Computed values

[SevenNet-0 (machine-learned potential)] Zn4SSe2Te (P3m1, trigonal): energy of formation = -0.65 eV/atom
[r²SCAN] TlAg3Se2 (C2/m, monoclinic), (001) plane strained biaxially by -2.4%: volume = 23.7 Å³/atom